1. TiSiC2 (P3m1): PET-MAD-S 1.6 (machine-learned potential) lowest optical phonon at the zone centre (negative if imaginary) 235.7 cm⁻¹